Simulation summary

Crystal & Space group & Theory & Remark & Result \\
\hline
TaCo & Pm-3m & DFT-r2SCAN & not the ground state & volume per atom 14.5 Å³ per atom \\
monoclinic Ga$_4$GeTe$_8$ & No. 12 & PBE+D3(BJ) & - & density 5.248 g/cm^3; ⟨d$_{NN}$⟩ 2.644 Å; lattice parameter along the a axis 19.15 Å; length of lattice vector b 4.124 Å; c-axis lattice parameter 13.07 Å; conventional-cell β 122.8 degrees \\